Task: estimate the HSE result for YRhC2 (C2, monoclinic).
Answer: computed band gap 0.0 eV

Q: What does HSE give for ScPdCdZn (F-43m) (on the lattice of ScPdAuZn)?
A: The computed band gap is 0.0 eV.

Task: estimate the B3LYP result for MgPb2Se3 (P-3m1).
Answer: computed band gap 1.4 eV

Q: What does HSE06+D3(BJ) give for Pt2Se3S (P2/m, monoclinic) (remark: doubtful)?
A: The computed band gap is 0.3 eV.

Q: What does HSE give for RbK2F3 (Immm)?
A: The computed band gap is 7.1 eV.

Task: estimate the B3LYP result for K2SrSiO4 (I-42m, tetragonal).
Answer: computed band gap 5.0 eV

Task: estimate the r²SCAN result for Mg2Cd2Se3Te (Cm, monoclinic).
Answer: computed band gap 0.3 eV

Task: estimate the MN12-SX result for RuPSe (P21/c, monoclinic) ((001) plane strained biaxially by +2.25%, remaining dimensions unchanged).
Answer: computed band gap 1.0 eV

Q: What does r2SCAN+rVV10 give for Cs2PbClI3Br2 (Fmm2, orthorhombic)?
A: The computed band gap is 0.0 eV.

Task: estimate the GGA-PBEsol result for Sc4SnO8 (C2/m, monoclinic) (using the Sc4GeO8 cell parameters).
Answer: computed band gap 4.1 eV

Q: What does HSE06+D3(BJ) give for Ag2Ga2STe3 (P3m1, trigonal) (using the In2Ga2STe3 cell parameters)?
A: The computed band gap is 0.0 eV.

Q: What does HISS give for sphalerite (ZnS)?
A: The computed band gap is 3.9 eV.
Experiment gives ZnS (F-43m) a band gap of 3.66 eV (zincblende, 300 K).

Task: estimate the HSE result for Cd3HgS2Te2 (P3m1, trigonal).
Answer: computed band gap 0.5 eV

Q: What does GGA-PBEsol give for Sc2SbP (P63/mmc, hexagonal)?
A: The computed band gap is 0.0 eV.

Q: What does HSE give for MgSnS3 (Pnma, orthorhombic)?
A: The computed band gap is 1.4 eV.

Task: estimate the BEEF-vdW result for CsNa2CuS2 (I4/mmm, tetragonal).
Answer: computed band gap 2.1 eV

Q: What does r2SCAN+D4 give for famatinite-type Cu3AsSe4?
A: The computed band gap is 0.0 eV.
Experiment gives it a band gap of 0.88 eV (298 K).

Q: What does DD-r2SCANH give for Ag2Al2Se3S (C2, monoclinic)?
A: The computed band gap is 2.8 eV.

Q: What does r2SCAN+rVV10 give for Rh2CuGa (Fm-3m, cubic)?
A: The computed band gap is 0.0 eV.

Q: What does HSE give for MgHg3S2Te2 (R3m)?
A: The computed band gap is 0.0 eV.

Q: What does PBE0 give for Ba4Se3Te (I4/mmm, tetragonal) (under uniaxial strain of +1% in the [110] direction)?
A: The computed band gap is 3.3 eV.

Q: What does r²SCAN give for Ta2MoIr (P4/mmm, tetragonal)?
A: The computed band gap is 0.0 eV.

Q: What does GGA-PBEsol give for Al3NPAs (P3m1, trigonal) (under uniaxial strain of -1% in the [1-100] direction)?
A: The computed band gap is 0.0 eV.

Task: estimate the DD-RSH-CAM result for Na4BaAs2 (R-3m, rhombohedral).
Answer: computed band gap 1.1 eV

Q: What does GW (G0W0 from PBEsol) give for SnPbGeTe3 (Cc, monoclinic)?
A: The computed band gap is 0.5 eV.

Q: What does HSEsol give for TaTi2SiC4 (P3m1, trigonal) (under uniaxial strain of -2.4% in the [0001] direction)?
A: The computed band gap is 0.0 eV.

Q: What does r²SCAN give for Mg2BiSbO6 (R-3, rhombohedral)?
A: The computed band gap is 3.1 eV.

Task: estimate the GW (G0W0 from r2SCAN) result for PdHgF6 (R-3, rhombohedral).
Answer: computed band gap 4.0 eV

Task: estimate the AM05 result for Sr2Mg2Ag4Al3In (Cm, monoclinic).
Answer: computed band gap 0.0 eV

Q: What does rSCAN give for Na5PS (P4/mmm, tetragonal)?
A: The computed band gap is 1.1 eV.

Q: What does r²SCAN give for H4NF (P63mc, hexagonal) (external pressure of 3 GPa) (remark: doubtful: it relaxed to a cell whose proportions differ from the given one's by over 8%)?
A: The computed band gap is 6.8 eV.

Q: What does HSE give for Sn2AsTe (R-3m, rhombohedral)?
A: The computed band gap is 0.0 eV.